[PET-OMat-S (machine-learned potential)] Ir5Co9 [P3m1]: bulk modulus = 196 GPa
[DFT-HSE06] Ba₂CaB₂Se₃S₃ [No. 1]: ΔH_mix relative to Ba₂CaB₂S₆ (C2/m) and Ba₂CaB₂Se₆ (C2/m) = 3.541 meV per atom
[DFT-PBEsol] LuPd₂Si₂ [No. 139], neutral vacancy on the silicon sublattice (VSi), 25-atom cell, μi = μi(pure element): energy of formation = 2.2 eV
[DFT-PBEsol] stannite-type Cu₂ZnSiTe₄, scandium incorporated on the zinc sublattice (ScZn), substituted fraction x = 1/5 (remark: doubtful): ΔE_sub = -0.7 eV
[AM05] BaRhPt2Ga4 [R-3m], Pd substituting for Rh, 1 in 4: density of electronic states g(E) within roughly 0.4 eV on either side of the Fermi level = 0.408 states/eV per atom
[r2SCAN+SOC] BaIn₂Sb [No. 99], germanium incorporated on the indium sublattice (GeIn), substituted fraction x = 1/16 (remark: doubtful: it includes the strain energy of another functional's geometry): ΔE_sub = 0.9 eV
[DFT-r2SCAN] YScNb2O8 [I-4]: E_f = -3.4 eV per atom
[DFT-r2SCAN] Cu2P [Fm-3m], (111) surface, 9.4 Å film: surface energy = 0.8 J m⁻²
[SCAN] Tl₂ReBr₆ [No. 12] (remark: not the ground state): max. atomic spin moment ms = 2.379 Bohr magnetons
[DFT (LDA)] Y₃CBi [No. 194] (remark: doubtful: it includes the strain energy of another functional's geometry): E_f = -0.6 eV per atom
[DFT-r2SCAN] ordered Mg₀.₂Hg₀.₈S₀.₂Te₀.₈ [No. 119]: V/N = 33 Å^3/atom
[DFT-PBEsol] HfTaNb2C4 [R3m], P substituting for C (next to 3 Hf and 3 Nb), 1 in 16: ΔE_sub = 1.1 eV
[DFT-r2SCAN] DyRuAsO [No. 129], (100) surface plane, 4.0 Å thick film: conduction band minimum below the vacuum level = 4.2 eV
[DFT-r2SCAN] MgZn₅SeTe₅ [No. 1]: cell parameter a = 4.294 Å, length of lattice vector b = 7.058 Å, c-axis lattice parameter = 11.43 Å
[MS1] Ti₅IrGa₂ [No. 139], (100) surface plane, 11.3 Å thick film (remark: doubtful: it includes the strain energy of another functional's geometry): surface energy = 2.0 J m⁻²
[DFT-PBEsol] CdSiP₂ chalcopyrite, selenium incorporated on the silicon sublattice (SeSi), substituted fraction x = 1/8: ΔE_sub = 2.8 eV
[DFT-PBEsol] V₇Ru₅ [No. 65], (010) surface plane, 6.3 Å thick film: surface energy = 2.8 J m⁻²
[DFT-HSE06] ScInAlN₃ [No. 10], tin incorporated on the aluminum sublattice (SnAl), substituted fraction x = 1/4: theoretical largest energy gap near the Fermi level = 1.174 eV, theoretical HOMO-LUMO energy gap ΔEHL = 0.000 eV
[HSEsol] MgHf4Zn [P4/mmm], (101) surface, 12.2 Å film: density of electronic states g(E) within roughly 0.2 eV on either side of the Fermi level = 0.560 states/eV per atom
[DFT-r2SCAN] MnNi₂ [No. 141], (001) surface plane, 10.8 Å thick film: density of electronic states g(E) within roughly 0.2 eV on either side of the Fermi level = 0.668 states/eV per atom, degree of spin polarisation around EF = -54.50 %, max. atomic spin moment ms = 3.959 Bohr magnetons
[DFT-PBEsol] TiVC [No. 119]: density of electronic states g(E) within roughly 0.2 eV on either side of the Fermi level = 0.568 states/eV per atom, Hill-averaged shear modulus GH = 95.40 GPa, VRH Young's modulus = 245.2 GPa, stiffness matrix element C11 = 426.7 GPa, stiffness matrix element C12 = 131.9 GPa, stiffness matrix element C13 = 89.47 GPa
[DFT-r2SCAN] In2AsSb [P4/nmm], (100) surface, 8.5 Å film (remark: doubtful): workfunction = 4.5 eV
[MACE-MPA-0 (machine-learned potential)] LiPrO2 [P21/c]: E_f = -2.9 eV per atom
[DFT-r2SCAN] WPt₄Cu₃ [No. 139], (100) surface plane, 3.9 Å thick film: mean nearest-neighbour (NN) spacing = 2.507 Å, vertical distance between the film's topmost and bottommost nuclei = 2.764 Å, shortest interatomic distance d_min = 2.438 Å